Simulation summary

r2SCAN+rVV10 run on Ag2Rb2SiS4 (Fddd) finished: average volume per atom = 25.5 Å3/atom
DFT (r2SCAN) run on RuIr2Si (I4/mcm) finished: average volume per atom = 13.6 Å3/atom
r2SCAN+rVV10 run on BaCu2Sb2 (I4/mmm) finished: average volume per atom = 23.8 Å3/atom
DFT (PBE) run on Mg2TiB4O (R-3m) finished: average volume per atom = 9.3 Å3/atom